CsRbRu2S4 (Cm); r²SCAN+rVV10; convex hull distance ΔE_hull: 93 meV/atom; atomization energy per atom: 4.21 eV/atom; density: 4.32 g/cm^3